Simulation summary

With r2SCAN+rVV10, we obtain for trichloro(cyclopentadienyl)hafnium adsorbed on a full inhibitor layer of aniline (bound by aniline → C6H6N* + ½ H2; 2.0 per nm²) on bare (110) face of tungsten (1.48 nm² surface unit cell) (remark: the adsorbed precursor has a lower state, perhaps behind a barrier) a closest Cl···W contact, Cl of the molecule to W of the surface of 2.51 Å, a closest Hf···W contact, Hf of the molecule to W of the surface of 2.95 Å, a vertical position of the precursor's Hf atom relative to the topmost non-hydrogen atom of the unperturbed layer, positive above of 0.1 Å and a net molecular charge in the adsorbed state (Bader partitioning) of -0.70 e.